Calculated properties

| Crystal | Symmetry | Theory | Calculated bandgap energy [eV] |
|---|---|---|---|
| AlGa₇Ca₄O₁₆ | Pm | HSE06 hybrid DFT | 5.28 |